First-principles data

| Formula | Space group | Case | Method | r2SCAN plasma energy including any spin-orbit correction [eV] |
|---|---|---|---|---|
| Ac1 Rh6 Sn4 | P6̄m2 | - | the bands' velocities (r2SCAN, with PBEsol's spin-orbit correction) | 3.21 |
| Pt2S3 | R-3m | - | the bands' velocities (r2SCAN, with PBEsol's spin-orbit correction) | 2.54 |
| Ga3 Ta5 | I4/mcm | - | the bands' velocities (r2SCAN, with PBEsol's spin-orbit correction) | 3.40 |
| Sc5 Te8 | C2/m | - | the bands' velocities (r2SCAN, with PBEsol's spin-orbit correction) | 1.88 |
| Sn4SbTe3 | R-3m | spin-orbit: if heavy | the bands' velocities (r2SCAN, with PBEsol's spin-orbit correction) | 3.97 |
| Al1 Hf4 P1 | P4/mcc | spin-orbit: if heavy | the bands' velocities (r2SCAN, with PBEsol's spin-orbit correction) | 3.18 |
| B2 Ir2 La1 | Fddd | spin-orbit: if heavy | the bands' velocities (r2SCAN, with PBEsol's spin-orbit correction) | 3.34 |
| Ba1 Pb1 | Cmcm | - | the bands' velocities (r2SCAN, with PBEsol's spin-orbit correction) | 1.94 |
| Li1 Pa1 Pd6 | P4/mmm | - | the bands' velocities (r2SCAN, with PBEsol's spin-orbit correction) | 3.55 |
| Pd1 Pt2 Si1 | Cmcm | - | the bands' velocities (r2SCAN, with PBEsol's spin-orbit correction) | 4.76 |
| alpha-hafnium | - | - | the bands' velocities (r2SCAN, with PBEsol's spin-orbit correction) | 4.10 |
| B4 Lu1 Nb2 | Immm | - | the bands' velocities (r2SCAN, with PBEsol's spin-orbit correction) | 4.55 |
| Pd8In2Po | P4/mmm | - | the bands' velocities (r2SCAN, with PBEsol's spin-orbit correction) | 2.70 |
| C2 Hf3 S1 | P6₃/mmc | - | the bands' velocities (r2SCAN, with PBEsol's spin-orbit correction) | 3.02 |
| Bi2 In1 Pd8 | Immm | - | the bands' velocities (r2SCAN, with PBEsol's spin-orbit correction) | 3.92 |
| Nb1 Pt1 Si1 | Pnma | - | the bands' velocities (r2SCAN, with PBEsol's spin-orbit correction) | 2.51 |
| Ta1 Tc1 | Pm3̄m | - | the bands' velocities (r2SCAN, with PBEsol's spin-orbit correction) | 5.24 |
| Sc3TaRu4 | Im-3m | spin-orbit: if heavy | the bands' velocities (r2SCAN, with PBEsol's spin-orbit correction) | 6.09 |
| Sb5 Sc6 Te1 | C2/m | - | the bands' velocities (r2SCAN, with PBEsol's spin-orbit correction) | 3.07 |
| Mg3TaIr4 | P4/mmm | - | the bands' velocities (r2SCAN, with PBEsol's spin-orbit correction) | 4.69 |
| Ti4WN4 | I4/m | - | the bands' velocities (r2SCAN, with PBEsol's spin-orbit correction) | 3.85 |
| Y3HfN4 | C2/m | spin-orbit: if heavy | the bands' velocities (r2SCAN, with PBEsol's spin-orbit correction) | 4.64 |
| Cs1 Hg3 Pt1 | Pm3̄m | - | the bands' velocities (r2SCAN, with PBEsol's spin-orbit correction) | 4.79 |
| Ba3 Ir1 | P6₃/mcm | - | the bands' velocities (r2SCAN, with PBEsol's spin-orbit correction) | 2.37 |
| Al3 Nb12 Ta1 | Pmmm | - | the bands' velocities (r2SCAN, with PBEsol's spin-orbit correction) | 2.87 |
| WAlB | Cmcm | - | the bands' velocities (r2SCAN, with PBEsol's spin-orbit correction) | 3.17 |
| ZrSiPo | P4/nmm | spin-orbit: if heavy | the bands' velocities (r2SCAN, with PBEsol's spin-orbit correction) | 3.15 |
| Pd1 Pt1 Te3 | R3̄m | - | the bands' velocities (r2SCAN, with PBEsol's spin-orbit correction) | 3.43 |
| Hg1 Pd3 Sr4 | Pmm2 | - | the bands' velocities (r2SCAN, with PBEsol's spin-orbit correction) | 2.97 |
| Hf1 N3 Zr2 | P3̄m1 | - | the bands' velocities (r2SCAN, with PBEsol's spin-orbit correction) | 8.09 |
| Ta5W2 | R-3m | - | the bands' velocities (r2SCAN, with PBEsol's spin-orbit correction) | 6.15 |
| Hf5Al2C3 | R-3m | - | the bands' velocities (r2SCAN, with PBEsol's spin-orbit correction) | 3.76 |